Formula & Functional & VBM of the film relative to the substrate [eV] & CBM of the film relative to the substrate [eV] \\
\hline
rhombohedral Ga$_3$PO$_7$(11$\bar{2}$0)/cubic CdTe(110) & r²SCAN+rVV10 with HSE06 band edges & -2.64 & 1.53 \\